Calculated properties

- single H trapped at an O vacancy in amorphous In–Zn–O with an In:Zn cation ratio of 2:1, mean of the values at the individual sites: DD-PBE0 + transition-state theory with r2SCAN prefactors (remark: a learned potential made the glass; not checked against measurements; in r2SCAN it would probably ionise first at some sites) log10 of the hop rate (s⁻¹) for the lowest-barrier H jump between metal atoms, charge state +1, 100 °C -3.0, log10 of the hop rate (s⁻¹) for the lowest-barrier H jump between metal atoms, charge state +1, 250 °C 1.7, log10 of the hop rate (s⁻¹) for the lowest-barrier H jump between metal atoms, charge state +1, 400 °C 4.3
- H_i defect in amorphous In-Ga oxide, cation ratio In:Ga = 1:5, mean of the values at the individual sites: DD-PBE0 + transition-state theory with r2SCAN prefactors (remark: a learned potential made the glass; not checked against measurements; a larger cell would probably lower r2SCAN's barrier at some sites) log₁₀ Γ (Γ in s⁻¹), minimum-barrier hop from metal-bonded H to hydroxyl, charge -1, T = 100 °C -2.9, log₁₀ Γ (Γ in s⁻¹), minimum-barrier hop from metal-bonded H to hydroxyl, charge -1, T = 250 °C 1.8, log₁₀ Γ (Γ in s⁻¹), minimum-barrier hop from metal-bonded H to hydroxyl, charge -1, T = 400 °C 4.4